Relaxed structures from a DFT study of S on Al's site at the 1/2⟨110⟩ 60° dislocation in Al (Fm-3m)

They can include metastable forms and reference structures, such as a clean host or a free molecule. Learned potentials proposed many of the starting structures, and made any amorphous part.

The defect in the dipole's cell (Al629S), relaxed in PBEsol with the first 429 atoms held:
630
Lattice="43.3893 0 -0.7098 1.2841 27.7781 0.7352 0 0 8.5178" pbc="T T T"
Al 25.912 0.876 -0.267
Al 20.826 1.059 -0.305
Al 22.583 3.271 -0.233
Al 24.313 5.518 -0.17
Al 21.109 7.94 -0.125
Al 22.811 10.21 -0.08
Al 24.48 12.485 -0.044
Al 26.127 14.764 -0.018
Al 29.335 19.42 0.063
Al 27.115 21.808 0.186
Al 3.698 10.674 0.251
Al 32.484 21.824 0.323
Al 28.861 24.051 0.342
Al 23.665 24.211 0.286
Al 25.457 26.413 0.371
Al 30.59 26.328 0.469
Al 34.118 24.101 0.629
Al 2.873 1.386 0.794
Al 4.491 3.717 0.83
Al 37.713 21.954 0.808
Al 39.265 24.295 0.781
Al 44.328 24.488 0.819
Al 41.233 19.77 0.943
Al 42.745 22.14 0.854
Al 8.019 1.49 0.991
Al 23.372 0.953 1.127
Al 18.273 1.177 1.109
Al 13.153 1.408 1.09
Al 9.747 3.768 1.118
Al 6.125 5.994 1.135
Al 36.403 19.545 1.119
Al 25.104 3.194 1.203
Al 20.053 3.373 1.179
Al 14.944 3.61 1.175
Al 21.814 5.596 1.242
Al 16.768 5.804 1.251
Al 11.492 6.012 1.274
Al 23.559 7.853 1.292
Al 18.676 8.045 1.302
Al 13.914 8.303 1.338
Al 9.278 8.399 1.398
Al 20.391 10.314 1.353
Al 15.6 10.571 1.396
Al 22.07 12.585 1.393
Al 17.28 12.84 1.433
Al 23.725 14.857 1.426
Al 31.666 19.453 1.421
Al 10.841 10.766 1.463
Al 12.485 13.056 1.479
Al 18.94 15.113 1.468
Al 14.131 15.335 1.505
Al 9.285 15.421 1.545
Al 25.39 17.122 1.455
Al 20.624 17.385 1.509
Al 15.8 17.611 1.541
Al 27.021 19.411 1.516
Al 2.543 26.828 1.519
Al 4.59 8.361 1.597
Al 6.091 10.733 1.584
Al 7.673 13.087 1.55
Al 4.438 15.35 1.617
Al 1.169 17.57 1.647
Al 6.042 17.709 1.586
Al 10.927 17.733 1.557
Al 22.338 19.655 1.564
Al 2.744 19.945 1.594
Al 17.502 19.881 1.586
Al 12.593 20.028 1.586
Al 7.667 20.05 1.58
Al 29.827 21.796 1.633
Al 24.432 21.901 1.617
Al 19.306 22.127 1.638
Al 4.342 22.299 1.57
Al 14.298 22.302 1.631
Al 9.317 22.37 1.6
Al 5.97 24.639 1.578
Al 7.621 26.969 1.622
Al 2.851 12.971 1.67
Al 26.252 24.1 1.717
Al 21.102 24.333 1.704
Al 16.026 24.549 1.694
Al 10.992 24.67 1.651
Al 12.698 26.944 1.728
Al 28.019 26.343 1.823
Al 22.895 26.523 1.777
Al 17.784 26.762 1.766
Al 31.489 24.067 1.857
Al 35.144 21.873 2.079
Al 36.709 24.197 2.152
Al 41.802 24.394 2.223
Al 5.437 1.463 2.298
Al 43.678 19.864 2.326
Al 40.24 22.048 2.268
Al 7.12 3.751 2.441
Al 42.132 17.473 2.403
Al 38.805 19.665 2.425
Al 20.826 1.059 2.534
Al 15.714 1.298 2.523
Al 10.59 1.477 2.476
Al 25.912 0.876 2.572
Al 22.583 3.271 2.606
Al 17.508 3.488 2.596
Al 12.357 3.721 2.583
Al 24.312 5.518 2.669
Al 19.304 5.694 2.663
Al 14.176 5.92 2.684
Al 8.78 6.023 2.666
Al 21.109 7.94 2.714
Al 16.274 8.166 2.736
Al 34.022 19.457 2.706
Al 11.592 8.408 2.785
Al 22.811 10.21 2.76
Al 17.988 10.436 2.791
Al 13.221 10.698 2.846
Al 24.48 12.485 2.796
Al 19.672 12.708 2.832
Al 26.127 14.764 2.822
Al 27.771 17.053 2.838
Al 6.946 8.365 2.88
Al 8.466 10.761 2.934
Al 14.886 12.964 2.875
Al 10.078 13.096 2.929
Al 21.332 14.981 2.868
Al 16.541 15.235 2.907
Al 11.711 15.399 2.942
Al 23.012 17.25 2.905
Al 18.22 17.507 2.947
Al 29.335 19.42 2.902
Al 5.264 13.044 3.023
Al 6.861 15.402 2.995
Al 3.602 17.651 3.031
Al 8.484 17.739 2.988
Al 13.367 17.689 2.969
Al 24.698 19.518 2.963
Al 19.935 19.776 2.998
Al 5.204 20.01 3.003
Al 15.051 19.967 3.008
Al 10.131 20.057 3.002
Al 27.115 21.808 3.026
Al 1.852 22.226 2.984
Al 6.83 22.35 3.002
Al 11.806 22.353 3.037
Al 3.457 24.572 2.968
Al 8.481 24.676 3.034
Al 5.082 26.911 2.983
Al 3.698 10.674 3.091
Al 2.017 15.271 3.087
Al 21.842 22.017 3.05
Al 16.796 22.224 3.058
Al 23.665 24.211 3.125
Al 18.557 24.448 3.121
Al 13.506 24.626 3.097
Al 10.161 26.978 3.105
Al 32.484 21.824 3.162
Al 28.861 24.051 3.181
Al 25.457 26.413 3.21
Al 20.337 26.644 3.191
Al 15.237 26.868 3.173
Al 30.59 26.328 3.308
Al 34.118 24.101 3.468
Al 2.873 1.386 3.633
Al 37.713 21.954 3.647
Al 39.265 24.295 3.62
Al 4.491 3.717 3.669
Al 42.745 22.14 3.694
Al 44.328 24.488 3.658
Al 8.019 1.49 3.83
Al 41.233 19.77 3.782
Al 18.273 1.177 3.948
Al 13.153 1.408 3.929
Al 23.372 0.953 3.966
Al 25.104 3.194 4.042
Al 20.053 3.373 4.018
Al 14.944 3.61 4.014
Al 9.747 3.768 3.958
Al 6.125 5.994 3.974
Al 36.403 19.545 3.958
Al 21.814 5.596 4.082
Al 16.768 5.804 4.09
Al 11.492 6.012 4.114
Al 23.559 7.853 4.131
Al 18.676 8.045 4.142
Al 13.914 8.303 4.177
Al 9.278 8.399 4.238
Al 20.391 10.314 4.192
Al 15.6 10.571 4.235
Al 22.07 12.585 4.233
Al 10.841 10.766 4.302
Al 17.28 12.84 4.272
Al 12.485 13.056 4.318
Al 23.725 14.857 4.265
Al 18.94 15.113 4.308
Al 14.131 15.335 4.344
Al 25.39 17.122 4.294
Al 20.624 17.385 4.349
Al 31.666 19.453 4.26
Al 4.59 8.361 4.436
Al 6.091 10.733 4.423
Al 7.673 13.087 4.389
Al 9.285 15.421 4.384
Al 15.8 17.611 4.38
Al 6.042 17.709 4.425
Al 10.927 17.733 4.397
Al 27.021 19.411 4.355
Al 22.338 19.655 4.403
Al 2.744 19.945 4.433
Al 17.502 19.881 4.426
Al 12.593 20.028 4.425
Al 7.667 20.05 4.419
Al 4.342 22.299 4.409
Al 9.317 22.37 4.44
Al 5.97 24.639 4.417
Al 2.543 26.828 4.358
Al 2.851 12.971 4.509
Al 4.438 15.35 4.456
Al 1.169 17.57 4.487
Al 29.827 21.796 4.472
Al 24.432 21.901 4.456
Al 19.306 22.127 4.477
Al 14.298 22.302 4.47
Al 21.102 24.333 4.543
Al 16.026 24.549 4.533
Al 10.992 24.67 4.49
Al 7.621 26.969 4.461
Al 26.252 24.1 4.556
Al 22.895 26.523 4.617
Al 17.784 26.762 4.605
Al 12.698 26.944 4.567
Al 31.489 24.067 4.696
Al 28.019 26.343 4.662
Al 35.144 21.873 4.918
Al 36.709 24.197 4.991
Al 5.437 1.463 5.137
Al 40.24 22.048 5.107
Al 41.802 24.394 5.062
Al 42.132 17.473 5.243
Al 43.678 19.864 5.165
Al 10.59 1.477 5.316
Al 7.12 3.751 5.281
Al 38.805 19.665 5.265
Al 25.912 0.876 5.411
Al 20.826 1.059 5.374
Al 15.714 1.298 5.362
Al 22.583 3.271 5.445
Al 17.508 3.488 5.436
Al 12.357 3.721 5.422
Al 24.312 5.518 5.508
Al 19.304 5.694 5.502
Al 14.176 5.92 5.523
Al 8.78 6.023 5.506
Al 34.022 19.457 5.545
Al 21.109 7.94 5.553
Al 16.274 8.166 5.576
Al 11.592 8.408 5.624
Al 22.811 10.21 5.599
Al 17.988 10.436 5.63
Al 24.48 12.485 5.635
Al 6.946 8.365 5.72
Al 13.221 10.698 5.685
Al 19.672 12.708 5.671
Al 14.886 12.964 5.714
Al 26.127 14.764 5.661
Al 21.332 14.981 5.707
Al 16.541 15.235 5.746
Al 27.771 17.053 5.677
Al 23.012 17.25 5.744
Al 29.335 19.42 5.742
Al 8.466 10.761 5.773
Al 10.078 13.096 5.768
Al 6.861 15.402 5.835
Al 11.711 15.399 5.781
Al 18.22 17.507 5.787
Al 8.484 17.739 5.827
Al 13.367 17.689 5.809
Al 24.698 19.518 5.802
Al 19.935 19.776 5.837
Al 5.204 20.01 5.842
Al 15.051 19.967 5.847
Al 10.131 20.057 5.841
Al 1.852 22.226 5.823
Al 6.83 22.35 5.841
Al 3.457 24.572 5.807
Al 5.082 26.911 5.823
Al 3.698 10.674 5.93
Al 5.264 13.044 5.863
Al 2.017 15.271 5.926
Al 3.602 17.651 5.871
Al 27.115 21.808 5.865
Al 21.842 22.017 5.889
Al 16.796 22.224 5.897
Al 11.806 22.353 5.877
Al 13.506 24.626 5.936
Al 8.481 24.676 5.873
Al 10.161 26.978 5.945
Al 32.484 21.824 6.002
Al 28.861 24.051 6.02
Al 23.665 24.211 5.965
Al 18.557 24.448 5.96
Al 25.457 26.413 6.049
Al 20.337 26.644 6.031
Al 15.237 26.868 6.012
Al 30.59 26.328 6.147
Al 34.118 24.101 6.307
Al 2.873 1.386 6.472
Al 4.491 3.717 6.508
Al 37.713 21.954 6.486
Al 42.745 22.14 6.533
Al 39.265 24.295 6.459
Al 44.328 24.488 6.497
Al 41.233 19.77 6.622
Al 8.019 1.49 6.669
Al 23.372 0.953 6.806
Al 18.273 1.177 6.787
Al 13.153 1.408 6.769
Al 9.747 3.768 6.797
Al 6.125 5.994 6.814
Al 36.403 19.545 6.797
Al 25.104 3.194 6.882
Al 20.053 3.373 6.858
Al 14.944 3.61 6.853
Al 21.814 5.596 6.921
Al 16.768 5.804 6.929
Al 11.493 6.012 6.953
Al 23.559 7.853 6.971
Al 18.676 8.045 6.981
Al 13.914 8.303 7.016
Al 20.391 10.314 7.032
Al 9.278 8.399 7.077
Al 15.6 10.571 7.074
Al 10.841 10.766 7.142
Al 22.07 12.585 7.072
Al 17.28 12.84 7.112
Al 23.725 14.857 7.105
Al 18.94 15.113 7.147
Al 25.39 17.122 7.134
Al 31.666 19.453 7.1
Al 7.673 13.087 7.228
Al 12.485 13.056 7.157
Al 14.131 15.335 7.183
Al 9.285 15.421 7.223
Al 20.624 17.385 7.188
Al 15.8 17.611 7.219
Al 10.927 17.733 7.236
Al 27.021 19.411 7.194
Al 22.338 19.655 7.243
Al 4.342 22.299 7.248
Al 2.543 26.828 7.197
Al 4.59 8.361 7.275
Al 6.091 10.733 7.262
Al 2.851 12.971 7.348
Al 4.438 15.35 7.295
Al 1.169 17.57 7.326
Al 6.042 17.709 7.265
Al 2.744 19.945 7.273
Al 17.502 19.881 7.265
Al 12.593 20.028 7.264
Al 7.667 20.05 7.258
Al 29.827 21.796 7.312
Al 24.432 21.901 7.295
Al 19.306 22.127 7.316
Al 14.298 22.302 7.31
Al 9.317 22.37 7.279
Al 5.97 24.639 7.256
Al 10.992 24.67 7.33
Al 7.621 26.969 7.301
Al 26.252 24.1 7.396
Al 21.102 24.333 7.382
Al 16.026 24.549 7.372
Al 17.784 26.762 7.445
Al 12.698 26.944 7.406
Al 31.489 24.067 7.536
Al 28.019 26.343 7.502
Al 22.895 26.523 7.456
Al 35.144 21.873 7.758
Al 36.709 24.197 7.831
Al 40.24 22.048 7.947
Al 41.802 24.394 7.901
Al 5.437 1.463 7.977
Al 43.678 19.864 8.005
Al 7.12 3.751 8.12
Al 42.132 17.473 8.082
Al 38.805 19.665 8.104
Al 15.714 1.298 8.202
Al 10.59 1.477 8.155
Al 17.508 3.488 8.275
Al 12.357 3.721 8.262
Al 19.304 5.694 8.341
Al 8.78 6.023 8.345
Al 14.176 5.92 8.362
Al 16.274 8.166 8.415
Al 34.022 19.457 8.385
Al 11.592 8.408 8.464
Al 17.988 10.436 8.47
Al 13.221 10.698 8.524
Al 19.672 12.708 8.511
Al 21.332 14.981 8.546
Al 27.771 17.053 8.516
Al 6.946 8.365 8.559
Al 8.466 10.761 8.613
Al 14.886 12.964 8.553
Al 10.078 13.096 8.607
Al 16.541 15.235 8.586
Al 11.711 15.399 8.621
Al 23.012 17.25 8.583
Al 18.22 17.507 8.626
Al 13.367 17.689 8.648
Al 24.698 19.518 8.641
Al 3.457 24.572 8.647
Al 5.264 13.044 8.702
Al 6.861 15.402 8.674
Al 3.602 17.651 8.71
Al 8.484 17.739 8.667
Al 19.935 19.776 8.677
Al 5.204 20.01 8.681
Al 15.051 19.967 8.687
Al 10.131 20.057 8.68
Al 21.842 22.017 8.728
Al 1.852 22.226 8.663
Al 16.796 22.224 8.737
Al 6.83 22.35 8.681
Al 11.806 22.353 8.716
Al 8.481 24.676 8.713
Al 5.082 26.911 8.662
Al 2.017 15.271 8.766
Al 18.557 24.448 8.8
Al 13.506 24.626 8.776
Al 10.161 26.978 8.784
Al 20.337 26.644 8.87
Al 15.237 26.868 8.852
Al 42.285 10.449 -0.296
Al 39.009 12.641 -0.26
Al 30.989 0.85 -0.158
Al 27.617 3.149 -0.19
Al 35.865 7.867 -0.214
Al 40.756 8.046 -0.213
Al 37.43 10.235 -0.204
Al 34.177 12.466 -0.159
Al 36.071 0.991 -0.057
Al 32.639 3.179 -0.109
Al 37.67 3.336 -0.085
Al 29.292 5.447 -0.135
Al 34.273 5.531 -0.113
Al 39.259 5.672 -0.127
Al 26.013 7.794 -0.124
Al 30.944 7.766 -0.117
Al 27.683 10.089 -0.092
Al 32.57 10.109 -0.09
Al 29.323 12.399 -0.082
Al 30.938 14.732 -0.084
Al 41.155 1.186 -0.007
Al 42.737 3.521 -0.033
Al 2.211 8.271 0.342
Al 0.899 5.863 0.646
Al 35.738 26.431 0.666
Al 40.846 26.631 0.753
Al 42.992 15.171 1.013
Al 39.718 17.366 1.041
Al 41.423 12.759 1.094
Al 38.175 14.95 1.144
Al 28.448 0.841 1.195
Al 38.328 7.952 1.237
Al 43.196 8.15 1.156
Al 39.864 10.344 1.18
Al 36.598 12.546 1.214
Al 34.914 17.149 1.212
Al 33.527 0.904 1.321
Al 30.127 3.14 1.273
Al 35.149 3.247 1.335
Al 26.8 5.466 1.265
Al 31.78 5.465 1.308
Al 36.764 5.583 1.301
Al 41.76 5.769 1.317
Al 28.467 7.762 1.301
Al 33.415 7.803 1.33
Al 25.243 10.132 1.332
Al 30.124 10.08 1.314
Al 35.014 10.159 1.292
Al 31.749 12.42 1.306
Al 33.346 14.788 1.279
Al 38.611 1.088 1.389
Al 40.197 3.422 1.361
Al 26.901 12.421 1.36
Al 28.534 14.723 1.374
Al 30.145 17.057 1.368
Al 1.301 10.568 1.76
Al 33.173 26.355 2.002
Al 1.902 3.621 2.143
Al 38.298 26.528 2.142
Al 0.316 1.286 2.156
Al 3.468 5.944 2.216
Al 43.391 26.731 2.197
Al 43.83 12.867 2.448
Al 42.284 10.451 2.539
Al 40.583 15.063 2.496
Al 37.315 17.25 2.538
Al 27.616 3.146 2.65
Al 35.903 7.859 2.594
Al 40.764 8.044 2.636
Al 37.45 10.252 2.647
Al 39.011 12.649 2.577
Al 35.765 14.859 2.633
Al 30.99 0.846 2.682
Al 32.637 3.179 2.73
Al 29.284 5.439 2.703
Al 34.267 5.516 2.736
Al 39.262 5.672 2.723
Al 26.015 7.793 2.714
Al 30.907 7.76 2.709
Al 27.679 10.088 2.747
Al 32.577 10.104 2.741
Al 34.169 12.507 2.668
Al 32.52 17.087 2.718
Al 36.069 0.99 2.778
Al 41.157 1.186 2.834
Al 37.67 3.336 2.768
Al 42.741 3.518 2.806
Al 29.328 12.397 2.759
Al 30.939 14.736 2.754
Al 2.209 8.27 3.18
Al 0.898 5.862 3.485
Al 35.738 26.432 3.507
Al 40.843 26.63 3.591
Al 41.421 12.761 3.934
Al 42.993 15.173 3.853
Al 39.719 17.368 3.884
Al 28.445 0.839 4.036
Al 43.194 8.149 3.996
Al 39.89 10.356 4.016
Al 38.177 14.956 3.985
Al 30.123 3.135 4.112
Al 26.8 5.465 4.104
Al 31.76 5.454 4.148
Al 28.466 7.761 4.146
Al 33.309 7.776 4.136
Al 38.35 7.965 4.083
Al 35.003 10.275 4.087
Al 31.755 12.422 4.144
Al 36.601 12.567 4.054
Al 33.346 14.788 4.124
Al 34.914 17.147 4.052
Al 33.524 0.905 4.16
Al 38.611 1.088 4.227
Al 35.153 3.228 4.172
Al 40.204 3.422 4.204
Al 36.751 5.585 4.157
Al 41.765 5.763 4.156
Al 25.243 10.132 4.171
Al 30.123 10.076 4.152
Al 26.901 12.42 4.2
Al 28.535 14.722 4.214
Al 30.145 17.059 4.206
Al 1.299 10.568 4.599
Al 33.172 26.352 4.842
Al 0.318 1.286 4.996
Al 1.905 3.619 4.982
S 35.551 8.103 5.001
Al 38.297 26.529 4.98
Al 43.391 26.73 5.037
Al 3.466 5.944 5.054
Al 43.829 12.87 5.287
Al 40.584 15.065 5.336
Al 42.293 10.456 5.381
Al 39.008 12.646 5.418
Al 37.316 17.25 5.379
Al 30.987 0.845 5.521
Al 27.615 3.146 5.49
Al 29.278 5.441 5.544
Al 40.781 8.044 5.478
Al 37.473 10.265 5.481
Al 34.174 12.488 5.528
Al 35.762 14.861 5.471
Al 36.069 0.98 5.62
Al 32.641 3.183 5.57
Al 37.679 3.32 5.607
Al 42.738 3.519 5.645
Al 34.262 5.495 5.58
Al 39.24 5.685 5.558
Al 26.015 7.793 5.556
Al 30.92 7.762 5.569
Al 27.684 10.087 5.588
Al 32.562 10.112 5.562
Al 29.327 12.397 5.597
Al 30.94 14.732 5.596
Al 32.52 17.088 5.558
Al 41.162 1.183 5.672
Al 2.209 8.271 6.019
Al 0.902 5.861 6.324
Al 35.735 26.433 6.345
Al 40.844 26.631 6.431
Al 42.994 15.171 6.693
Al 39.718 17.368 6.723
Al 43.198 8.151 6.84
Al 41.419 12.756 6.772
Al 38.172 14.948 6.823
Al 28.447 0.838 6.875
Al 30.129 3.139 6.95
Al 26.803 5.466 6.945
Al 38.292 7.955 6.896
Al 39.878 10.345 6.864
Al 36.594 12.554 6.895
Al 34.914 17.146 6.892
Al 33.526 0.909 6.996
Al 35.152 3.236 7.017
Al 40.204 3.418 7.037
Al 31.768 5.46 6.988
Al 36.749 5.602 6.964
Al 41.768 5.764 6.993
Al 28.474 7.763 6.987
Al 33.384 7.81 7.005
Al 25.243 10.133 7.01
Al 30.129 10.081 6.993
Al 34.994 10.168 6.96
Al 26.901 12.42 7.038
Al 31.75 12.414 6.987
Al 33.347 14.78 6.963
Al 30.146 17.058 7.046
Al 38.611 1.086 7.069
Al 28.534 14.722 7.051
Al 1.301 10.569 7.441
Al 33.173 26.353 7.682
Al 0.317 1.286 7.835
Al 1.905 3.618 7.823
Al 38.297 26.529 7.821
Al 3.463 5.945 7.894
Al 43.39 26.731 7.876
Al 43.829 12.868 8.125
Al 40.58 15.061 8.174
Al 37.315 17.247 8.216
Al 35.763 14.848 8.311
Al 32.52 17.09 8.396

The defect in the perfect supercell (Al242S), relaxed in PBEsol with the first 39 atoms held:
243
Lattice="22.1298 0 1.4196 12.2943 20.8642 1.4196 0 0 8.5178" pbc="T T T"
Al 7.377 6.955 1.42
Al 9.016 9.273 1.42
Al 8.196 4.637 2.839
Al 9.836 6.955 2.839
Al 6.557 9.273 2.839
Al 11.475 9.273 2.839
Al 18.032 11.591 2.839
Al 22.949 11.591 2.839
Al 19.671 13.91 2.839
Al 21.31 16.228 2.839
Al 7.377 6.955 4.259
Al 9.016 9.273 4.259
Al 20.491 11.591 4.259
Al 25.408 11.591 4.259
Al 22.13 13.91 4.259
Al 8.196 4.637 5.679
Al 9.836 6.955 5.679
Al 6.557 9.273 5.679
Al 11.475 9.273 5.679
Al 18.032 11.591 5.679
Al 22.949 11.591 5.679
Al 19.671 13.91 5.679
Al 21.31 16.228 5.679
Al 7.377 6.955 7.098
Al 9.016 9.273 7.098
Al 20.491 11.591 7.098
Al 25.408 11.591 7.098
Al 22.13 13.91 7.098
Al 8.196 4.637 8.518
Al 9.836 6.955 8.518
Al 6.557 9.273 8.518
Al 11.475 9.273 8.518
Al 18.032 11.591 8.518
Al 22.949 11.591 8.518
Al 19.671 13.91 8.518
Al 21.31 16.228 8.518
Al 20.491 11.591 9.937
Al 25.408 11.591 9.937
Al 22.13 13.91 9.937
Al 2.446 0.004 1.401
Al 7.372 0.001 1.419
Al 17.202 0.005 1.435
Al 4.095 2.324 1.421
Al 9.016 2.322 1.421
Al 13.937 2.316 1.42
Al 18.849 2.333 1.438
Al 5.735 4.643 1.421
Al 10.656 4.636 1.419
Al 15.577 4.637 1.423
Al 12.295 6.952 1.422
Al 17.213 6.959 1.426
Al 13.934 9.274 1.418
Al 10.652 11.591 1.422
Al 15.572 11.594 1.42
Al 12.293 13.909 1.418
Al 13.935 16.228 1.413
Al 19.667 0.004 2.722
Al 0.003 0.007 2.818
Al 4.914 0.002 2.834
Al 9.827 -0.001 2.838
Al 1.638 2.329 2.84
Al 6.557 2.323 2.839
Al 11.473 2.32 2.842
Al 21.301 2.317 2.832
Al 3.279 4.645 2.845
Al 13.114 4.64 2.842
Al 18.041 4.631 2.838
Al 22.954 4.641 2.849
Al 4.917 6.962 2.839
Al 14.754 6.952 2.843
Al 19.676 6.955 2.847
Al 24.593 6.958 2.846
Al 16.395 9.275 2.84
Al 21.313 9.272 2.837
Al 26.233 9.276 2.842
Al 8.194 11.593 2.839
Al 13.111 11.591 2.84
Al 27.866 11.588 2.842
Al 9.829 13.912 2.839
Al 14.753 13.912 2.837
Al 24.586 13.903 2.843
Al 29.503 13.909 2.839
Al 11.467 16.238 2.821
Al 16.389 16.224 2.834
Al 26.225 16.222 2.846
Al 31.136 16.218 2.844
Al 13.11 18.546 2.822
Al 18.028 18.543 2.835
Al 22.945 18.542 2.842
Al 27.855 18.534 2.846
Al 32.77 18.564 2.805
Al 24.583 20.861 2.845
Al 16.396 2.319 2.872
Al 30.331 18.556 4.244
Al 2.452 0.001 4.251
Al 7.374 0.002 4.259
Al 4.098 2.323 4.255
Al 9.017 2.321 4.259
Al 13.936 2.318 4.262
Al 18.866 2.315 4.284
Al 5.736 4.641 4.258
Al 10.658 4.639 4.262
Al 15.576 4.636 4.257
Al 20.5 4.638 4.266
Al 12.294 6.953 4.259
Al 17.215 6.962 4.262
Al 22.136 6.961 4.267
Al 13.933 9.275 4.259
Al 18.858 9.275 4.26
Al 23.773 9.279 4.262
Al 10.651 11.59 4.258
Al 15.576 11.59 4.258
Al 12.292 13.909 4.256
Al 17.21 13.907 4.257
Al 27.043 13.907 4.263
Al 13.928 16.23 4.252
Al 18.851 16.225 4.256
Al 23.768 16.223 4.259
Al 28.679 16.227 4.264
Al 15.568 18.547 4.252
Al 20.485 18.543 4.258
Al 25.405 18.537 4.262
Al 27.053 20.857 4.252
Al 0.016 0.02 5.67
Al 4.915 0.001 5.676
Al 9.832 -0.001 5.678
Al 1.656 2.336 5.678
Al 6.556 2.319 5.678
Al 11.474 2.32 5.686
Al 16.409 2.305 5.701
Al 21.32 2.329 5.678
Al 3.276 4.647 5.682
Al 13.116 4.634 5.68
Al 22.954 4.645 5.686
Al 18.034 4.663 5.667
Al 4.919 6.96 5.679
Al 14.755 6.956 5.682
Al 19.683 6.966 5.679
Al 24.595 6.96 5.683
Al 16.393 9.275 5.677
Al 21.312 9.274 5.681
Al 26.229 9.274 5.678
Al 8.192 11.593 5.679
Al 13.113 11.591 5.677
Al 27.866 11.588 5.679
Al 9.832 13.91 5.674
Al 14.754 13.911 5.673
Al 24.587 13.905 5.677
Al 29.503 13.904 5.685
Al 11.469 16.232 5.668
Al 16.393 16.225 5.676
Al 26.221 16.219 5.686
Al 31.135 16.23 5.674
Al 13.109 18.549 5.667
Al 18.03 18.542 5.676
Al 22.942 18.541 5.677
Al 27.862 18.534 5.681
Al 32.777 18.538 5.661
Al 24.576 20.86 5.675
Al 29.513 20.851 5.697
Al 31.989 20.848 6.929
Al 2.467 0.001 7.094
Al 7.374 -0.001 7.097
Al 4.106 2.321 7.097
Al 9.015 2.319 7.098
Al 13.937 2.311 7.099
Al 18.864 2.405 7.099
Al 5.735 4.643 7.1
Al 10.658 4.637 7.098
Al 15.58 4.633 7.098
Al 20.507 4.661 7.109
Al 12.297 6.953 7.101
Al 17.212 6.964 7.106
Al 22.14 6.963 7.107
Al 13.935 9.272 7.098
Al 18.855 9.277 7.099
Al 23.774 9.275 7.101
Al 10.654 11.594 7.098
Al 15.57 11.591 7.098
Al 12.295 13.912 7.098
Al 17.214 13.91 7.095
Al 27.043 13.905 7.102
Al 13.933 16.23 7.094
Al 18.85 16.225 7.098
Al 23.768 16.219 7.098
Al 28.68 16.222 7.104
Al 15.571 18.544 7.095
Al 20.487 18.545 7.097
Al 25.402 18.531 7.099
Al 30.314 18.529 7.084
Al 27.015 20.854 7.081
S 19.39 0.144 7.882
Al 4.915 0.003 8.516
Al 9.832 0 8.517
Al 1.648 2.33 8.526
Al 6.558 2.321 8.521
Al 11.477 2.32 8.521
Al 16.397 2.313 8.521
Al 21.337 2.343 8.524
Al 3.275 4.644 8.526
Al 13.117 4.633 8.52
Al 22.952 4.638 8.527
Al 18.036 4.661 8.524
Al 4.918 6.958 8.52
Al 14.755 6.952 8.52
Al 19.679 6.97 8.522
Al 24.593 6.961 8.528
Al 16.392 9.273 8.517
Al 21.314 9.275 8.52
Al 26.229 9.275 8.521
Al 8.194 11.592 8.516
Al 13.114 11.591 8.516
Al 27.862 11.591 8.518
Al 9.83 13.9 8.518
Al 14.755 13.906 8.514
Al 24.586 13.904 8.517
Al 29.497 13.905 8.521
Al 11.478 16.215 8.511
Al 16.391 16.227 8.516
Al 26.222 16.214 8.522
Al 31.135 16.206 8.517
Al 18.03 18.543 8.514
Al 22.948 18.544 8.518
Al 27.855 18.523 8.528
Al 32.766 18.526 8.509
Al 13.097 18.56 8.501
Al 29.409 20.828 8.496
Al 24.578 20.86 8.523
Al 22.107 0.008 9.902
Al 22.135 6.959 9.945
Al 18.856 9.274 9.941
Al 23.776 9.275 9.939
Al 17.215 13.91 9.938
Al 27.042 13.903 9.943
Al 18.849 16.225 9.933
Al 23.767 16.219 9.94
Al 28.682 16.226 9.942
Al 15.573 18.541 9.927
Al 20.488 18.546 9.938
Al 25.398 18.537 9.938
Al 30.315 18.512 9.938
Al 27.027 20.854 9.943
Al 20.503 4.653 9.95
